Simulation summary

Calculations on Ba(NH3)2S2 (space group P-1) with r2SCAN+rVV10 yield a hole DOS effective mass of 4.6 mₑ, a N_v at 300 K of 2.5e+20 cm⁻³ and a valence-band separation E_v1 − E_v2 of 0.30 eV.
With HSE06, we obtain for monoclinic NiRhCu (space group P2₁/m) a computed VBM–CBM gap of 0.00 eV.
With HSE06, we obtain for MnSbSe2Br (space group Pnma) a computed VBM–CBM gap of 2.06 eV.
With r²SCAN, we obtain for orthorhombic Sc₂CuGa₃ (space group Fmmm) a CIELAB lightness of 74, an a* of 3, a b* value of 3 and a CIELAB chroma C* of 4.
With r2SCAN+U, we obtain for monoclinic CaMnTi(PO₄)₃ (space group Cc) a shortest P–O bond length of 1.50 angstrom, a shortest Mn–O bond length of 1.86 angstrom, a shortest Ti–O bond length of 1.88 angstrom and a shortest Ca–O bond length of 2.31 angstrom.
Calculations on orthorhombic Ba₃Ag₁₁ (space group Immm) with r²SCAN yield a Re ε_r at 633 nm wavelength of -8.4 and a dielectric loss factor ε″ at 633 nm wavelength of 11.
Calculations on HfRhIrAl (space group I-4m2) with r²SCAN yield a resistivity–mean free path product along the worst axis of 229 ×10⁻¹⁶ Ω m².
With r²SCAN, we obtain for monoclinic CuZnGa₃ (space group C2/m) a density of states at the Fermi level of 0.32 per eV per atom.
With r2SCAN shifted to the HSE06 gap, we obtain for trigonal CaPdIO₆ (space group P3̄1c) a long-wavelength index of refraction of 2.11, an electronic part of the relative permittivity (ε_el) of 4.46, a refractive index at a wavelength of 589 nm of 2.33, a long-wavelength refractive-index anisotropy of 0.330, a refractive-index anisotropy at 589 nm of 0.660 and a direct-transition absorption onset at α = 1 × 10⁴ cm⁻¹ of 2.18 eV.
Calculations on monoclinic Y₂PtGa₂ (space group C2/m) with r²SCAN yield a density of states at the Fermi energy including spin-orbit interaction of 0.45 per eV per atom.
Calculations on Ca2MgPt4Si3 (space group P-4m2) with r²SCAN yield an electron occupation of the 5d subshell per platinum atom of 9.1, an E_F-referenced center of mass of the occupied Pt 5d partial DOS of -4.09 eV, an electron occupation of the 3p subshell per silicon atom of 3.2 and an E_F-referenced center of mass of the occupied Si 3p partial DOS of -3.93 eV.
With r²SCAN, we obtain for trigonal Pb₃Ga₃Ge₂SbO₁₄ (space group P321) a hole eff. mass (ab plane) of 2.1 mₑ and a hole effective mass along [001] of 2.5 mₑ.
With r2SCAN+rVV10, we obtain for monoclinic OsBr₆Cl₂ (space group P2₁/c) a largest sphere-integrated spin magnetic moment of 1.05 μ_B and a min E(other magnetic orders) − min E(altermagnetic orders) of -11 meV per magnetic atom.
Calculations on monoclinic Tl₃Pr₂AcS₆ (space group C2/m) with r2SCAN+rVV10 yield a mean Tl Bader volume of 31.3 Å3, a mean Pr Bader volume of 20.1 Å3, a mean Ac Bader volume of 24.6 Å3 and a mean S Bader volume of 31.6 Å3.
Calculations on tetragonal La₂Au₃Zn₄Ge (space group P4̄m2) with r²SCAN yield a principal component of the electric field gradient at the lanthanum site of 5.33 ×10²¹ V/m², an EFG asymmetry parameter η at the La site of 0.60, an absolute value of eQV_zz/h at the lanthanum nucleus of 26.5 MHz, a maximum lanthanum nuclear quadrupole resonance (NQR) frequency of 5.47 MHz, a principal component of the electric field gradient at the germanium site of -12.0 ×10²¹ V/m² and an EFG asymmetry parameter η at the Ge site of 0.00.
With r²SCAN, we obtain for cubic Sc₂Rh₆P (space group Fm3̄m) a computed VBM–CBM gap of 0.00 eV.
With r2SCAN+rVV10, we obtain for C12H6HgI2N2O2 (space group Cc) an energy above the hull (EAH) of 266 meV/atom, a cohesion energy of 5.12 eV/atom, a crystal density of 3.23 g/cm3 and a formation energy per atom including spin-orbit coupling of -0.101 eV/atom.
With HSE06, we obtain for trigonal KPaPd₂Sb₂ (space group P3̄m1) a computed VBM–CBM gap of 0.47 eV.
With r²SCAN, we obtain for triclinic DyCuW₂O₈ (space group P1̄) a mean Dy Bader volume of 13.8 Å3, a mean Cu Bader volume of 13.7 Å3, a mean W Bader volume of 9.2 Å3 and a mean O Bader volume of 13.5 Å3.
With r2SCAN+rVV10 shifted to the HSE06 gap, we obtain for triclinic C₁₆H₁₂N₂NiO₅ (space group P1̄) a long-wavelength index of refraction of 1.78, an electronic part of the relative permittivity (ε_el) of 3.18, a refractive index at a wavelength of 589 nm of 1.84, a long-wavelength refractive-index anisotropy of 0.359, a refractive-index anisotropy at 589 nm of 0.413 and an Abbe coefficient of 20.
Calculations on monoclinic BaGa₂I₄ (space group C2/m) with r2SCAN+rVV10 shifted to the HSE06 gap yield a direct-transition absorption onset at α = 1 × 10⁴ cm⁻¹ of 3.30 eV, a computed absorption edge offset above E_g of 0.37 eV, a direct-transition absorption onset at α = 10 × 10⁴ cm⁻¹ of 3.73 eV, a direct absorption coefficient at 589 nm of 0.00 per μm and an ideal solar cell efficiency for a 0.5 μm thick absorber with direct absorption only of 2.7 %.
With r2SCAN + SOC, we obtain for triclinic ZnIn₂Te₃Se (space group P1) a split-off energy Δ_so of 0.71 eV, a valence-band spin splitting of 6 meV, a linear-in-k valence-band spin-splitting parameter of 0.41 eV Å, a SOC-induced conduction-band spin splitting of 7 meV and a SOC-induced spin-splitting parameter α (conduction band) of 0.39 eV Å.
Calculations on tetragonal NbPtAuZn (space group P4mm) with r²SCAN yield an unscreened free-electron (Drude) plasma energy of 5.64 eV, a lowest of the three principal unscreened plasma energies of 4.42 eV, an energy of the lowest-lying plasmon of 12.25 eV, a localised surface plasmon Q factor (−ε_1/ε_2) for 633 nm light of 0.38, an α_s (opaque sample) of 36 % and a luminous transmittance T_lum for a 10 nm thin film of 28 %.
With r²SCAN, we obtain for orthorhombic HfTi₃N (space group Pmn2₁) a shortest Ti–N bond length of 2.07 angstrom and a shortest Hf–N bond length of 2.20 angstrom.